[transition-state theory on rev-vdW-DF2//r²SCAN+rVV10 (no better than guessing on published processes)] bare TiN(100) versus amorphous SiO2 with 4.1 OH per nm², initial uptake of (benzene)(1,3-cyclohexadiene)ruthenium after the inhibitor aniline (100 Pa; a full layer wherever it stays), p_precursor = 10 Pa (remark: this method missed its lab check on sticking probabilities; first steps on ideal surfaces, not a film's selectivity; one patch of a glass that a learned potential made; the limits are for a further step that takes 1 s or no time; the slab has a lower form; this approach missed its lab check on selectivity; uptake on SiO2 may be too low; uptake on TiN(100) may be too low): log₁₀ of uptake rate on TiN(100) over SiO2 (lower limit, 150 °C) = -63.9, log₁₀ of uptake rate on TiN(100) over SiO2 (lower limit, 250 °C) = -51.6, log₁₀ of uptake rate on TiN(100) over SiO2 (lower limit, 350 °C) = -43.2, upper limit of the common logarithm of the ratio of the uptake rate on the (100) surface of TiN to that on SiO2 at 150 °C = -60.6, upper limit of the common logarithm of the ratio of the uptake rate on the (100) surface of TiN to that on SiO2 at 250 °C = -46.3, upper limit of the common logarithm of the ratio of the uptake rate on the (100) surface of TiN to that on SiO2 at 350 °C = -36.5